Calculated properties

amorphous Al2O3 with 7.2 OH per nm², surface O atom (bonded to 3 Al, and to Hf of the adsorbate; 1.8 Å below the adsorbate-free surface's top heavy atom) beside intact adsorbed Hf(OEt)4, coverage 0.45 per nm² by r2SCAN+rVV10 (remark: one small patch, and a learned potential made the glass; the surface is metastable, as it has a lower form; a bond of the surface opens) -> shortest bond length O-Al 1.83 Å, longest bond length O-Al 1.91 Å, bond length O-Hf (to the adsorbate) 2.49 Å
interstitial oxygen close to the interface between Al<sub>2</sub>O<sub>3</sub> and GaN(0001), interface 2: N-polar GaN (000-1) vs. amorphous Al<sub>2</sub>O<sub>3</sub>, site 2.9 Å inside the Al<sub>2</sub>O<sub>3</sub>, bonded to 2 Al + 1 O when charged 0, to 4 Al when charged -2 by HISS (remark: one site in one model; its depth differs with its charge; the same calculation in HSE06 missed its lab check) -> effective correlation energy U (charge -1) -0.55 eV
unsupported (001) nanosheet comprising 6 cationic layers of orthorhombic Pca21-ZrO<sub>2</sub>, P ∥ c, 1×2 lateral cell, 2 OH⁻ on the positive end and 2 H⁺ on the negative end, 1 Zr replaced by La and 1 O replaced by F per 53 Å² cell, dopants in cation layer 1 counted from the positive face by r2SCAN+rVV10 (remark: not checked against measurements) -> mean change on doping in the bond vectors of cation layer 1 (counted from the polarization's positive face) 0.27 Å, mean change on doping in the bond vectors of cation layer 2 (counted from the polarization's positive face) 0.14 Å, mean change on doping in the bond vectors of cation layer 3 (counted from the polarization's positive face) 0.05 Å, mean change on doping in the bond vectors of cation layer 4 (counted from the polarization's positive face) 0.02 Å, mean change on doping in the bond vectors of cation layer 5 (counted from the polarization's positive face) 0.01 Å, mean change on doping in the bond vectors of cation layer 6 (counted from the polarization's positive face) 0.00 Å
amorphous In-Ga-Zn oxide (In:Ga:Zn = 1:4:1), Ga atom (bonded to 4 O; to 6 O without the defect; 3.97 Å from the defect) at interstitial H (charge -1; as H on metal; nearest metals In at 1.9 Å, In at 2.1 Å, Ga at 2.8 Å, In at 3.0 Å and Ga at 3.0 Å) by DFT (r2SCAN) (remark: such values missed their lab check; a learned potential made the glass; usually not the lowest form at this charge) -> quadrupole coupling C_Q of ⁷¹Ga 22.2 MHz, field-gradient asymmetry η 0.82
amorphous GaZnO_x (Ga/Zn = 1/1), O atom (bonded to 1 Ga and 2 Zn; 3.90 Å from the defect) at interstitial H (charge +1; as a hydroxyl; nearest metals Ga at 2.4 Å, Ga at 2.5 Å, Ga at 2.6 Å, Zn at 2.9 Å and Zn at 3.1 Å) by DFT (r2SCAN) (remark: such values missed their lab check; a learned potential made the glass; includes a lasting rearrangement of the glass; the sign means little, as η is near 1) -> quadrupole coupling C_Q of ¹⁷O 3.87 MHz, field-gradient asymmetry η 0.95
clean Si-Co-Si trilayer-terminated CoSi<sub>2</sub>(111), Cl atom (bonded to Si and Co of the surface) of reacted WOCl4 (split into Cl2OW (on Co and Si), Cl (on Si) and Cl (on Co and Si)), surface coverage 0.91 nm⁻² by r2SCAN+rVV10 (remark: other products may be lower) -> bond length Cl-Si (to the surface) 2.20 Å, bond length Cl-Co (to the surface) 2.36 Å, height above the adsorbate-free surface's top heavy atom 1.7 Å
gas-phase oxidative addition CuCp + SiH2Cl2 → Cu(SiH2Cl)CpCl by ωB97M-V//ωB97X-D3(BJ) (remark: this method missed its lab check on activation energies) -> activation enthalpy at 298 K (from separated reactants, singlet path) -29.2 kJ/mol
Cu interstitial near the amorphous HfO<sub>2</sub>/amorphous InGaZn<sub>4</sub>O<sub>7</sub> interface, 1.7 Å into the amorphous InGaZn4O7 from interface 2, bonded to 4 O at charge +3, bonded to 3 O + 2 Zn at charge +1, Fermi level at the VBM of amorphous InGaZn4O7, against fcc Cu by DFT (r2SCAN) (remark: one site in one model; includes a wider rearrangement of the stack; not checked against measurements) -> formation energy (charge +3) -1.98 eV, formation energy (charge +1) -0.19 eV
free-standing (001) slab of monoclinic (P21/c) HfO<sub>2</sub> with 6 cation layers, 2x1 cell, bare film, Ti-doped at 1 Hf sites, cell area 53 Å², dopants in the 2nd cation layer by r2SCAN+rVV10 (remark: not checked against measurements) -> mean change on doping in the bond vectors of cation layer 1 (counted from the face near the dopants) 0.10 Å, mean change on doping in the bond vectors of cation layer 2 (counted from the face near the dopants) 0.13 Å, mean change on doping in the bond vectors of cation layer 3 (counted from the face near the dopants) 0.03 Å, mean change on doping in the bond vectors of cation layer 4 (counted from the face near the dopants) 0.01 Å, mean change on doping in the bond vectors of cation layer 5 (counted from the face near the dopants) 0.00 Å, mean change on doping in the bond vectors of cation layer 6 (counted from the face near the dopants) 0.00 Å
solid Cu4Ni2(dmae)4(acac)2(OH)2Cl4, molecular crystal, space group P21/c, Z = 2 in the primitive cell by r2SCAN+rVV10//rev-vdW-DF2 (remark: the same calculation in rev-vdW-DF2 missed its lab check on differences between like compounds; the crystal's electronic state is unsure) -> static sublimation energy (no vibrations) 255.4 kJ/mol, sublimation enthalpy at 298 K (estimated as the static energy minus 2RT) 250.4 kJ/mol
amorphous InZnO_x (In/Zn = 5/1), In atom (bonded to 5 O; 2.83 Å from the defect) at interstitial H (charge +1; as a hydroxyl; nearest metals Zn at 2.4 Å, In at 2.6 Å, Zn at 2.7 Å, In at 2.7 Å and In at 2.8 Å) by DFT (r2SCAN) (remark: not checked against measurements; a learned potential made the glass; without the cell's charged background, about 0.2 eV higher per unit of positive charge; with the core hole its sign may differ) -> initial-state In 1s binding-energy shift (relative to its element's mean in the defect-free film) 0.44 eV, initial-state In 1s binding-energy shift (relative to the same atom without the defect) 0.03 eV
CHCCCH on Ir(100) by detailed balance with unit sticking on optB88-vdW//rev-vdW-DF2 (remark: the same calculation in rev-vdW-DF2 missed its lab check on binding energies) -> log10 of the desorption rate constant in s⁻¹ (200 °C) -32.8, log10 of the desorption rate constant in s⁻¹ (300 °C) -23.9, log10 of the desorption rate constant in s⁻¹ (400 °C) -17.6
glassy ZrF<sub>4</sub>, top Zr atom (originally bonded to 6 F) carrying 2 I (the surface has 2 F fewer), 1.39 nm² surface cell by r2SCAN+rVV10 (remark: one site of one small amorphous model) -> Bader charge of the Zr atom 2.62 e, total Bader charge of the ligands -0.94 e, outward displacement of the Zr atom -0.10 Å, length of the Zr atom's shortest bond to the surface 2.02 Å, number of the Zr atom's remaining bonds to the surface 5
reaction Ti(CH3)(Cp)* → Ti(CH3)* + (Cp)* on Si/Ti-terminated Ti5Si3(0001) by r2SCAN+rVV10//rev-vdW-DF2 (remark: this method puts whole depositions too far uphill; run without spin, with rev-vdW-DF2's change with spin added; the program warned about an electronic state) -> reaction energy (each species adsorbed separately) 0.36 eV
wurtzite AlN [P63mc], Re on Al's site, net spin 5 μB at charge -1 and 4 μB at charge -2, in a metastable form at charge -2 by DFT (r2SCAN) (remark: such values missed their lab check) -> relaxation energy (charge -1, from the geometry of charge -2) 0.82 eV, Huang Rhys factor (charge -1, from the geometry of charge -2) 35, effective phonon energy (charge -1, along the -1/-2 configuration coordinate) 19 meV, relaxation energy (charge -2, from the geometry of charge -1) 0.76 eV, Huang Rhys factor (charge -2, from the geometry of charge -1) 26, effective phonon energy (charge -2, along the -1/-2 configuration coordinate) 23 meV
bilayer of GaSe-type Ga2SSe (Se-Ga-Ga-S from the bottom) on GaS in AbbA CaaC stacking, site order bottom to top, uppercase = anion, coherently strained layers by rev-vdW-DF2 (remark: not checked against measurements) -> valence band maximum relative to the vacuum above -6.177 eV, conduction band minimum relative to the vacuum above -4.440 eV
interstitial F near the Si(001)/Si<sub>4</sub>O<sub>5</sub>N<sub>2</sub> interface, distance to interface 2 = 0.6 Å, in a-Si<sub>4</sub>O<sub>5</sub>N<sub>2</sub>, CN(Si) = 1 at q = +1, CN(Si) = 1 at q = -1 by hybrid DFT (HSE06) (remark: one site in one model; its rebonding leaves an atom further out short of a bond) -> net spin moment (charge state 0) 1 μB, length of the F atom's shortest bond, to Si (charge state 0) 1.596 Å, intrinsic atomic orbital (IAO) charge of the F atom (charge state 0) -0.54 e, largest Hirshfeld spin of one atom, on Si (charge state 0) 0.45 μB
reaction Ru(PhEt)(chd)(g) + O3(g) → Ru(s) + PhEt(g) + C6H6(g) + O2(g) + H2O(g), PhEt: ethylbenzene, chd: 1,3-cyclohexadiene by CCSD(T) with measured sublimation enthalpies -> reaction enthalpy at 298 K -4.82 eV
hexagonal Ta<sub>5</sub>N<sub>6</sub> [P6<sub>3</sub>/mcm], F bound to the N vacancy by DFT (r2SCAN) (remark: not checked against measurements; the real crystal is probably full of vacancies, unlike this ideal one) -> log10 of the vacancies per host atom needed to trap half of the F (100 °C) -36.7, log10 of the vacancies per host atom needed to trap half of the F (400 °C) -20.6, log10 of the vacancies per host atom needed to trap half of the F (800 °C) -13.2
polar orthorhombic (Pca21) Hf0.5Zr0.5O2 with Sc on 6.25% of the cation sites and W on 3.12% of the cation sites, stress-free, one quasi-random Zr15Hf14Sc2WO64 cell, lowest unconstrained path found for polarization reversal in 32 formula units by HSE06 on r2SCAN+rVV10 geometries (remark: not checked against measurements) -> switching barrier 38.4 meV per formula unit
beta-Si<sub>3</sub>N<sub>4</sub> [P6<sub>3</sub>/m], Pb substitutional on Si (Pb<sub>Si</sub>), neutral, defect concentration 1 × 10²⁰ cm⁻³ by r2SCAN + T-matrix and Boltzmann transport (remark: this method missed its lab check; this method makes the pure crystal's conductivity far too high) -> mean phonon-defect scattering rate from the mass change alone (2 THz) 9.5 ns⁻¹, mean phonon-defect scattering rate from the mass change alone (3 THz) 140 ns⁻¹, mean phonon-defect scattering rate from the mass change alone (4 THz) 500 ns⁻¹, mean phonon-defect scattering rate from the mass change alone (6 THz) 130 ns⁻¹, mean phonon-defect scattering rate from the mass change alone (8 THz) 82 ns⁻¹, mean phonon-defect scattering rate from the mass change alone (12 THz) 71 ns⁻¹
amorphous In-Zn oxide (In:Zn = 1:2), O atom (bonded to 4 Zn; 3.10 Å from the defect) at an O vacancy holding one H (charge +1; as H on metal; the missing O was bonded to 4 Zn; nearest metals Zn at 1.9 Å, Zn at 1.9 Å, Zn at 2.0 Å, Zn at 2.5 Å and Zn at 3.5 Å) by HSE06 on r2SCAN geometries (remark: such values missed their lab check; a learned potential made the glass; the sign means little, as η is near 1) -> quadrupole coupling C_Q of ¹⁷O 2.08 MHz
gas-phase protolysis Ir(EtCp)(CO)2 + HCl → IrCl(CO)2 + EtCpH, EtCpH: 1-ethylcyclopentadiene by transition-state theory with Eckart tunneling on ωB97M-V//ωB97X-D3(BJ) (remark: this method missed its lab check on rates; a lower saddle may exist) -> log10 of the reaction probability per collision (100 °C, high-pressure limit) -21.6, log10 of the reaction probability per collision (200 °C, high-pressure limit) -18.0, log10 of the reaction probability per collision (300 °C, high-pressure limit) -15.6, log10 of the reaction probability per collision (400 °C, high-pressure limit) -14.0
bare (100)-oriented copper surface, ordered monolayer of the thiol C6H5F9S (R-SH → RS* + ½ H2, R = 1H,1H,2H,2H-perfluorohexyl), areal density 2.25 nm⁻², 1-molecule supercell by rev-vdW-DF2 (remark: without the metal adatoms that real thiolates bind) -> number of gauche bonds in the tails 0 per cell, mean number of bonds to the surface 4 per molecule, mean bond length from the molecule's S to the surface's Cu 2.33 Å